Calculated properties

monoclinic ZrO2(-111) hydroxylated to 4.5 bridged OH groups/nm², surface Zr atom (bonded to H and 6 O; 1.2 Å below the adsorbate-free surface's top heavy atom) beside intact adsorbed Si2H6, coverage 0.75 per nm² / r2SCAN on r2SCAN+rVV10 geometries (remark: a bond of the surface opens) / Bader effective charge of zirconium in the ground state: 2.62 e / Q_Bader of Zr (final state, incl. core-hole charge): 2.61 e